DFT results

gas-phase reaction SbEt3 + HF → SbEt2F + C2H6 by transition-state theory on PBE0-D3(BJ) (remark: not checked against measurements; the barrier from the reactants' complex may be much higher) => log10 of the rate per molecule in s⁻¹ under 100 Pa of the co-reactant (200 °C) -10.4, log10 of the rate per molecule in s⁻¹ under 100 Pa of the co-reactant (300 °C) -8.1, log10 of the rate per molecule in s⁻¹ under 100 Pa of the co-reactant (400 °C) -6.4
gas-phase reaction Ga(iPr)3 + HF → Ga(iPr)2F + C3H8 by transition-state theory on r²SCAN-D4//PBE0-D3(BJ) (remark: not checked against measurements; the barrier from the reactants' complex may be much higher) => log10 of the rate per molecule in s⁻¹ under 100 Pa of the co-reactant (200 °C) 3.8, log10 of the rate per molecule in s⁻¹ under 100 Pa of the co-reactant (300 °C) 3.6, log10 of the rate per molecule in s⁻¹ under 100 Pa of the co-reactant (400 °C) 3.5
gas-phase reaction Rh(hfac)(cod) + H2 → RhH(cod) + Hhfac, cod: 1,5-cyclooctadiene, hfac: hexafluoroacetylacetonato by transition-state theory on ωB97M-V//PBE0-D3(BJ) (remark: not checked against measurements; the saddle lies below the separated products; oxidative addition wasn't searched) => log10 of the rate per molecule in s⁻¹ under 100 Pa of the co-reactant (200 °C) -10.9, log10 of the rate per molecule in s⁻¹ under 100 Pa of the co-reactant (300 °C) -7.1, log10 of the rate per molecule in s⁻¹ under 100 Pa of the co-reactant (400 °C) -4.4
the gas-phase reaction Rh(iPr-amd)3 + NH3 → Rh(NH2)(iPr-amd)2 + HiPr-amd, iPr-amd: N,N'-diisopropylacetamidinato by transition-state theory on ωB97M-V//PBE0-D3(BJ) (remark: not checked against measurements; the saddle lies below the separated products; the barrier from the reactants' complex may be much higher) => log10 of the rate per molecule in s⁻¹ under 100 Pa of the co-reactant (200 °C) -4.6, log10 of the rate per molecule in s⁻¹ under 100 Pa of the co-reactant (300 °C) -1.8, log10 of the rate per molecule in s⁻¹ under 100 Pa of the co-reactant (400 °C) 0.1
gas-phase reaction Pt(MeCp)Me3 + NH3 → PtMe3(NH2) + MeCpH by transition-state theory on PBE0-D3(BJ) (remark: not checked against measurements; the saddle lies below the separated products; the barrier from the reactants' complex may be much higher) => log10 of the rate per molecule in s⁻¹ under 100 Pa of the co-reactant (200 °C) -10.5, log10 of the rate per molecule in s⁻¹ under 100 Pa of the co-reactant (300 °C) -8.3, log10 of the rate per molecule in s⁻¹ under 100 Pa of the co-reactant (400 °C) -6.8
gas-phase reaction In(OEt)3 + H2S → In(OEt)2(SH) + EtOH by transition-state theory on r²SCAN-D4//PBE0-D3(BJ) (remark: not checked against measurements; the reactants first form a complex; the barrier from the reactants' complex may be much higher; at the collision or kT/h limit) => log10 of the rate per molecule in s⁻¹ under 100 Pa of the co-reactant (200 °C) 6.8
gas-phase reaction RuCp(dmpd) + H2 → Ru(dmpd)H + CpH, dmpd: 2,4-dimethylpentadienyl by transition-state theory on PBE0-D3(BJ) (remark: not checked against measurements; the saddle lies below the separated products; oxidative addition wasn't searched) => log10 of the rate per molecule in s⁻¹ under 100 Pa of the co-reactant (200 °C) -21.1, log10 of the rate per molecule in s⁻¹ under 100 Pa of the co-reactant (300 °C) -15.7, log10 of the rate per molecule in s⁻¹ under 100 Pa of the co-reactant (400 °C) -11.9
gas-phase reaction Ti(OEt)4 + H2 → TiH(OEt)3 + EtOH by transition-state theory on PBE0-D3(BJ) (remark: not checked against measurements; the saddle lies below the separated products) => log10 of the rate per molecule in s⁻¹ under 100 Pa of the co-reactant (200 °C) -11.2, log10 of the rate per molecule in s⁻¹ under 100 Pa of the co-reactant (300 °C) -8.6, log10 of the rate per molecule in s⁻¹ under 100 Pa of the co-reactant (400 °C) -6.8
gas-phase reaction Ge(NMe2)4 + HF → GeF(NMe2)3 + HNMe2 by transition-state theory on PBE0-D3(BJ) (remark: not checked against measurements; the reactants first form a complex; the barrier from the reactants' complex may be much higher) => log10 of the rate per molecule in s⁻¹ under 100 Pa of the co-reactant (200 °C) 2.8, log10 of the rate per molecule in s⁻¹ under 100 Pa of the co-reactant (300 °C) 2.8, log10 of the rate per molecule in s⁻¹ under 100 Pa of the co-reactant (400 °C) 2.8
gas-phase reaction Rh(Me-amd)(CO)2 + NH3 → Rh(NH2)(CO)2 + HMe-amd, Me-amd: N,N'-dimethylacetamidinato by transition-state theory on r²SCAN-D4//PBE0-D3(BJ) (remark: not checked against measurements; the saddle lies below the separated products; the reactants first form a complex; the barrier from the reactants' complex may be much higher) => log10 of the rate per molecule in s⁻¹ under 100 Pa of the co-reactant (200 °C) -5.2, log10 of the rate per molecule in s⁻¹ under 100 Pa of the co-reactant (300 °C) -2.7, log10 of the rate per molecule in s⁻¹ under 100 Pa of the co-reactant (400 °C) -1.0
gas-phase reaction Mg(NEtMe)2 + NH3 → Mg(NH2)(NEtMe) + HNEtMe by transition-state theory on PBE0-D3(BJ) (remark: not checked against measurements; the saddle lies below the separated products; the reactants first form a complex; the barrier from the reactants' complex may be much higher; at the collision or kT/h limit) => log10 of the rate per molecule in s⁻¹ under 100 Pa of the co-reactant (300 °C) 6.9, log10 of the rate per molecule in s⁻¹ under 100 Pa of the co-reactant (400 °C) 6.9
the gas-phase reaction As(NMe2)3 + HF → AsF(NMe2)2 + HNMe2 by transition-state theory on CCSD(T)//PBE0-D3(BJ) (remark: not checked against measurements; the reactants first form a complex; the barrier from the reactants' complex may be much higher) => log10 of the rate per molecule in s⁻¹ under 100 Pa of the co-reactant (200 °C) 1.2, log10 of the rate per molecule in s⁻¹ under 100 Pa of the co-reactant (300 °C) 1.4, log10 of the rate per molecule in s⁻¹ under 100 Pa of the co-reactant (400 °C) 1.6
the gas-phase reaction MoCpEt(CO)3 + H2 → MoCpH(CO)3 + C2H6 by transition-state theory on CCSD(T)//PBE0-D3(BJ) (remark: not checked against measurements; oxidative addition wasn't searched) => log10 of the rate per molecule in s⁻¹ under 100 Pa of the co-reactant (200 °C) -17.3, log10 of the rate per molecule in s⁻¹ under 100 Pa of the co-reactant (300 °C) -13.5, log10 of the rate per molecule in s⁻¹ under 100 Pa of the co-reactant (400 °C) -10.8
gas-phase reaction SnI4 + H2S → SnI3(SH) + HI by transition-state theory on ωB97M(2)//PBE0-D3(BJ) (remark: not checked against measurements; the barrier from the reactants' complex may be much higher) => log10 of the rate per molecule in s⁻¹ under 100 Pa of the co-reactant (200 °C) -9.0, log10 of the rate per molecule in s⁻¹ under 100 Pa of the co-reactant (300 °C) -6.8, log10 of the rate per molecule in s⁻¹ under 100 Pa of the co-reactant (400 °C) -5.3
gas-phase reaction BiPh3 + H2O → BiPh2(OH) + C6H6 by transition-state theory on CCSD(T)//PBE0-D3(BJ) (remark: not checked against measurements; the barrier from the reactants' complex may be much higher) => log10 of the rate per molecule in s⁻¹ under 100 Pa of the co-reactant (200 °C) -13.8, log10 of the rate per molecule in s⁻¹ under 100 Pa of the co-reactant (300 °C) -10.9, log10 of the rate per molecule in s⁻¹ under 100 Pa of the co-reactant (400 °C) -8.9
gas-phase reaction Mo(EtCp)(CO)2(NO) + NH3 → Mo(NH2)(CO)2(NO) + EtCpH by transition-state theory on ωB97M(2)//PBE0-D3(BJ) (remark: not checked against measurements; the saddle lies below the separated products; the barrier from the reactants' complex may be much higher) => log10 of the rate per molecule in s⁻¹ under 100 Pa of the co-reactant (200 °C) -17.7, log10 of the rate per molecule in s⁻¹ under 100 Pa of the co-reactant (300 °C) -14.2, log10 of the rate per molecule in s⁻¹ under 100 Pa of the co-reactant (400 °C) -11.7